Computed values

Cr2WF8 (P-1) was studied in r2SCAN+U, where its elastic constant (C11) equals 176 GPa, its elastic constant (C12) equals 30.4 GPa, its elastic constant (C13) equals 49.2 GPa, its elastic constant (C22) equals 67.7 GPa, its elastic constant (C23) equals 77.6 GPa and its elastic constant (C33) equals 144 GPa.
TiSbS4 (C2/m) was studied in r2SCAN+rVV10, where its elastic constant (C11) equals 37.1 GPa, its elastic constant (C12) equals 18.3 GPa, its elastic constant (C13) equals 31.6 GPa, its elastic constant (C22) equals 127 GPa, its elastic constant (C23) equals 27.1 GPa and its elastic constant (C33) equals 108 GPa.
Within r2SCAN+U, BaMn3Fe3O11 (Cmcm) is found to have an elastic constant (C11) of 358 GPa, an elastic constant (C12) of 138 GPa, an elastic constant (C13) of 99.9 GPa, an elastic constant (C22) of 333 GPa, an elastic constant (C23) of 121 GPa and an elastic constant (C33) of 232 GPa.
Within r²SCAN, Sc5MgAu4 (P4/mmm) is found to have an elastic constant (C11) of 135 GPa, an elastic constant (C12) of 79.6 GPa, an elastic constant (C13) of 73.0 GPa, an elastic constant (C33) of 93.7 GPa, an elastic constant (C44) of 53.2 GPa and an elastic constant (C66) of 55.4 GPa.
Within r²SCAN, RbNaSeO3 (P-3m1) is found to have an elastic constant (C11) of 78.8 GPa, an elastic constant (C12) of 23.8 GPa, an elastic constant (C13) of 8.7 GPa, an elastic constant (C33) of 79.4 GPa, an elastic constant (C44) of 9.8 GPa and an elastic constant (C14) of -2.0 GPa.
Within r2SCAN+rVV10, C12H10Br4Hg2N4 (P-1) is found to have an elastic constant (C44) of 5.5 GPa, an elastic constant (C55) of 9.7 GPa, an elastic constant (C66) of 5.1 GPa, an elastic constant (C14) of 3.6 GPa, an elastic constant (C15) of -1.9 GPa and an elastic constant (C16) of -1.7 GPa.
ScPd5Zn4 (P4/mmm) was studied in r²SCAN, where its elastic constant (C11) equals 161 GPa, its elastic constant (C12) equals 155 GPa, its elastic constant (C13) equals 115 GPa, its elastic constant (C33) equals 243 GPa, its elastic constant (C44) equals 59.8 GPa and its elastic constant (C66) equals 85.5 GPa.
Nb3V8Au (P3m1) was studied in r²SCAN, where its elastic constant (C11) equals 280 GPa, its elastic constant (C12) equals 136 GPa, its elastic constant (C13) equals 128 GPa, its elastic constant (C33) equals 259 GPa, its elastic constant (C44) equals 57.7 GPa and its elastic constant (C14) equals -0.2 GPa.